Crystal	Symmetry	Case	Functional	Remark	Result
zinc-blende ZnS	F-43m	interstitial Cl	r²SCAN with HSE06 band edges	a lower state may be missing	max. stable charge state q 1 e; minimum stable charge state -1 e
trifluoroacetylacetone (enol) adsorbed on bare C54-TiSi2(001)	-	coverage 0.64 per nm², intact	optB88-vdW	the thin slab distorts; the surface is metastable, as it has a lower form	shortest O(adsorbate)-Ti(surface) bond length 1.90 Å
tetragonal polymorph of ZrO₂ (P42/nmc) with 3.12% of its cation sites taken by Si and 3.12% by Sn	-	σ = 0, single SQS configuration, Zr₃₀SiSnO₆₄	HSE06	the same calculation in r2SCAN+rVV10 missed its lab check	mean static dielectric constant at fixed strain 49.9; lowest eigenvalue of the clamped static dielectric tensor 19.1; middle principal static relative permittivity at fixed strain 62.3; highest principal static relative permittivity at constant strain 68.3
the aqueous cleavage of the Si-C bond of Si(OSiH3)(OH)2-CH3 (a cluster model of a low-k organosilicate) by H3PO4	-	3 further explicit waters, etchant at 1 mol/L, an alternative to the lowest path found, dissociative path	r²SCAN-D4/SMD//B3LYP-D4	this method missed its lab check; rough, as a constrained structure stands in for a saddle	Gibbs free energy barrier at 25 °C (largest rise from the reactants or any preceding minimum) 159.7 kJ/mol
the second intermediate in the aqueous cleavage of the Si-Ge bond of Si(GeH3)(OH)F-GeH3 (a cluster model of SiGe) by HF2⁻	-	3 further explicit waters, etchant at 1 mol/L, associative path; at this point: with the bond broken and a new group on the center	B3LYP-D4/C-PCM	-	interatomic distance r(Si-Ge) for the bond to the departing group 4.164 Å
amorphous In-Zn-O with In:Zn = 1:2	-	O atom (neighbours Zn at 1.93 Å (which has 5 O), Zn at 1.97 Å (4 O), Zn at 1.98 Å (4 O), Zn at 1.98 Å (4 O)), melt-quench model no. 3, without defects, 1 eV smearing, energy calibration from the experimental ZnO peak position	LAK with a full core hole on r²SCAN geometries	such values missed their lab check; a learned potential made the glass	E_onset (O K-edge, σ = 0.25 Mb) 532.02 eV; E_centroid (O K-edge XAS, 528–548 eV) 539.11 eV; O K-edge XANES peak energy (peak 1 of 5) 534.1 eV; O K-edge XAS peak position (peak 2 of 5) 537.1 eV; O K-edge XAS peak energy E_peak (3rd of 5) 540.3 eV; O K-edge XAS peak position (4th of 5 peaks) 542.5 eV
4H-SiC	-	magnesium at the silicon position complexed with sulfur at the carbon position, 4H polytype, charge 0, C3v symmetry, local vibrational mode: the 2nd highest of 3, mostly of atoms other than the defect's Mg, 2-fold degenerate, in a phonon gap	RPBE at r²SCAN's lattice	its lab check passed, but had no case like this	harmonic frequency ω 710 1/cm
gas-phase ligand exchange Rh(hfac)(CO)2 + Zn(C2H5)2 → Rh(C2H5)(CO)2 + Zn(C2H5)(hfac)	-	hfac: hexafluoroacetylacetonate	r²SCAN-D4//ωB97X-D3(BJ)	not checked against measurements	molar reaction enthalpy ΔrH at T = 298 K -6.4 kJ/mol
amorphous Si₃N₄ substrate covered with NH₂ at 4.3 per nm² and NH at 4.3 per nm²	-	etch step (*N)SiF3 + HF(g) → *NH + SiF4(g) (HF breaking the last Si-N back bond; once the site has reacted with 2 HF), Si site, reactant r(Si-F) = 1.58, 1.58, 1.58 Å and r(Si-N) = 1.67 Å, rupture of the 1.67 Å bond, A_cell = 1.16 nm²	transition-state theory on rev-vdW-DF2//r²SCAN+rVV10	r2SCAN+rVV10 missed its lab check on barriers; a higher saddle may lie on the way; its edge-sharing tetrahedra may be unusually reactive; one patch of a glass that a learned potential made; one site of one small amorphous model; the surface is metastable, as it has a lower form	log10 of the elementary-step rate per free surface site in s⁻¹ from the gas at p = 1 Torr and T = 250 °C -2.4; log10 of the elementary-step rate per free surface site in s⁻¹ from the gas at p = 1 Torr and T = 600 °C -0.5; log base 10 of the per-second reaction rate constant of the adsorbed species at 25 °C -9.0; log base 10 of the per-second reaction rate constant of the adsorbed species at 250 °C 0.3; log base 10 of the per-second reaction rate constant of the adsorbed species at 600 °C 5.2
the aqueous oxidation of the Ge-Si bond of GeH(OH)2-SiH3 (a cluster model of SiGe) by H2SO5	-	3 further explicit waters, etchant at 1 mol/L, its parts already together, multistep oxidation	ωB97M-V/SMD//B3LYP-D4	this method missed its lab check	ΔGPC relative to isolated reactants (T = 25 °C) -452.3 kJ/mol
H-terminated Ge(111) (one H per surface Ge atom)	-	etch step (*Ge)GeCl3 + HF(g) + H2O(g) → *GeH + GeCl3F(g) + H2O(g) (HF breaking the last Ge-Ge back bond, with H2O as the proton's relay), 1.25 nm² supercell	transition-state theory on rev-vdW-DF2//r²SCAN+rVV10	r2SCAN+rVV10 missed its lab check on barriers	log base 10 of the per-second reaction rate constant of the adsorbed species at 25 °C -25.8; log base 10 of the per-second reaction rate constant of the adsorbed species at 250 °C -9.8; log base 10 of the per-second reaction rate constant of the adsorbed species at 600 °C -1.2
am-InGaZnO₄	-	metal with a share of the trapped electrons at an O vacancy holding one H (charge -1; with two electrons trapped on metals)	LAK on r²SCAN geometries	such values missed their lab check; a learned potential made the glass; some sites may ionize in a larger cell; some sites include a lasting rearrangement of the glass; most sites are probably less stable than at charge +1	mean ⁶⁷Zn abs(C_Q), 5 sites bonded to 4 O 13.9 MHz